Simulation summary

At the r2SCAN level, a neutral vacant B site (Va_B) (3-fold site) in VB3 [C2/m] (24-atom cell, V-rich growth conditions) shows an E_f of 1.80 eV.

According to r2SCAN, a neutral vacant As site (VAs) (site 3 of 4) in Ga2AlPAs2 [P3m1] (48-atom cell, μi = μi(pure element)) has an E_f of 4.32 eV.

At the r2SCAN level, neutral interstitial Te (Te_i) in Pb2SnSeTe2 [P3m1] (24-atom cell, μi = μi(pure element)) shows an E_f of 2.54 eV.

At the HSE06 level, a neutral vacant Ag site (VAg) (site 2 of 2) in LiAg3Br4 [I-42m] (32-atom cell, μi = μi(pure element)) (remark: doubtful: it includes the strain energy of another functional's geometry) shows an E_f of 1.97 eV.

According to SevenNet-l3i5 (machine-learned potential), a neutral vacant Cs site (VCs) in CsK3Au2Sb2 [Pm] (32-atom cell, μi = μi(pure element)) (remark: doubtful: it relaxed to a cell whose proportions differ from the given one's by over 8%) has an E_f of 0.75 eV.

At the r2SCAN level, a neutral vacant Ta site (VTa) (site 1 of 2) in MgZrTa2O8 [P2] (24-atom cell, μi = μi(pure element)) shows an E_f of 18.52 eV.

According to LDA, a neutral vacant Co site (VCo) in CoCuO3 [R-3] (40-atom cell, μi = μi(pure element)) (remark: doubtful: it includes the strain energy of another functional's geometry) has an E_f of 5.82 eV.

According to MACE-MPA-0 (machine-learned potential), neutral interstitial Ge (Ge_i) in Ca2Pt3AlGe4 [P-4m2] (30-atom cell, μi = μi(pure element)) has an E_f of 2.15 eV.